Within LC-ωPBE-D3(BJ)/SMD//B3LYP-D4 with no outer waters and a literature proton hydration energy, the aqueous hydrolysis step [MoO2F2(OH)]⁻ + H2O → [MoO3F2(H2O)]²⁻ + H⁺ (remark: the same calculation in ωB97M-V/SMD missed its lab check; the method's mean absolute error on like measurements is 4.1 log units) is found to have a pKa at 25 °C of 14.6. the ionization equilibrium [Si(C6H6O7)(OH)3]⁻ ⇌ H⁺ + [Si(C6H5O7)(OH)3]²⁻ in water (ligand, in any protonation state: citrate) was studied in r²SCAN-D4/SMD//B3LYP-D4 with 12 explicit outer waters (remark: the same calculation in ωB97M-V/SMD missed its lab check; the method's mean absolute error on like measurements is 2.6 log units), where its pKa at 25 °C equals 1.7. Within LC-ωPBE-D3(BJ)/SMD//B3LYP-D4 with no outer waters and a literature proton hydration energy, the aqueous hydrolysis step [VO2Cl2]⁻ + H2O → [VO2Cl2(OH)]²⁻ + H⁺ (remark: the same calculation in ωB97M-V/SMD missed its lab check; the method's mean absolute error on like measurements is 4.1 log units) is found to have a pKa at 25 °C of 14.4. Within ωB97M-V/SMD//B3LYP-D4 with no outer waters and a literature proton hydration energy, the aqueous protolytic equilibrium [Al(C3H3O4)(H2O)4]²⁺ ⇄ [Al(C3H2O4)(H2O)4]⁺ + H⁺ (ligand, in any protonation state: malonate) (remark: this method missed its lab check; the method's mean absolute error on like measurements is 4.1 log units) is found to have a pKa at 25 °C of -6.6 and a standard Gibbs energy of reaction at 25 °C of -37.8 kJ/mol. Within PBE0-D3(BJ)/SMD//B3LYP-D4 with 12 explicit outer waters, the aqueous equilibrium [WO2F(OH)2(H2O)]⁻ ⇌ [WO3F(OH)]²⁻ + H2O + H⁺ (remark: the same calculation in ωB97M-V/SMD missed its lab check; the method's mean absolute error on like measurements is 2.2 log units) is found to have a pKa at 25 °C of 7.4. the aqueous-phase conversion of [Co(HSO4)(H2O)5]⁺ to [Co(SO4)(H2O)5] with release of H⁺ (ligand, in any protonation state: sulfate) was studied in LC-ωPBE-D3(BJ)/SMD//B3LYP-D4 with no outer waters and a literature proton hydration energy (remark: the same calculation in ωB97M-V/SMD missed its lab check; the method's mean absolute error on like measurements is 4.1 log units), where its pKa at 25 °C equals -1.5. the ionization equilibrium [WO(O2)2(OH)(H2O)]⁻ ⇌ H⁺ + [WO(O2)2(OH)2]²⁻ in water (ligand, in any protonation state: peroxide) was studied in DLPNO-CCSD(T)/CBS//B3LYP-D4 plus ωB97M-V/SMD solvation with no outer waters and a literature proton hydration energy (remark: the same calculation in ωB97M-V/SMD missed its lab check; the method's mean absolute error on like measurements is 4.4 log units), where its pKa at 25 °C equals 15.1. Within ωB97M-V/SMD//B3LYP-D4 with 12 explicit outer waters, the ionization equilibrium [SbCl(OH)5]⁻ ⇌ H⁺ + [SbOCl(OH)4]²⁻ in water (remark: this method missed its lab check; the method's mean absolute error on like measurements is 1.6 log units) is found to have a pKa at 25 °C of 13.1 and a standard Gibbs energy of reaction at 25 °C of 74.7 kJ/mol. Within r²SCAN-D4/SMD//B3LYP-D4 with no outer waters and a literature proton hydration energy, the aqueous hydrolysis step [MoOF5]⁻ + H2O → [MoOF5(OH)]²⁻ + H⁺ (remark: the same calculation in ωB97M-V/SMD missed its lab check; the method's mean absolute error on like measurements is 4.0 log units) is found to have a pKa at 25 °C of 13.0. Within LC-ωPBE-D3(BJ)/SMD//B3LYP-D4 with no outer waters and a literature proton hydration energy, the acid dissociation [Hf(C2O4)(OH)2(H2O)3] ⇌ [Hf(C2O4)(OH)3(H2O)]⁻ + H2O + H⁺ in aqueous solution (ligand, in any protonation state: oxalate) (remark: the same calculation in ωB97M-V/SMD missed its lab check; the method's mean absolute error on like measurements is 4.1 log units) is found to have a pKa at 25 °C of 2.6. Within PBE0-D3(BJ)/SMD//B3LYP-D4 with 12 explicit outer waters, the aqueous equilibrium [Zn(C6H5O7)(H2O)3]⁻ ⇌ [Zn(C6H5O7)(OH)(H2O)]²⁻ + H2O + H⁺ (ligand, in any protonation state: citrate) (remark: the same calculation in ωB97M-V/SMD missed its lab check; the method's mean absolute error on like measurements is 2.2 log units) is found to have a pKa at 25 °C of 11.5. the ionization of aqueous C10H16N2O8 to C10H15N2O8⁻ and H⁺ (ligand, in any protonation state: ethylenediaminetetraacetate) was studied in LC-ωPBE-D3(BJ)/SMD//B3LYP-D4 with no outer waters and a literature proton hydration energy (remark: the same calculation in ωB97M-V/SMD missed its lab check; the method's mean absolute error on like measurements is 3.8 log units), where its pKa at 25 °C equals 4.5.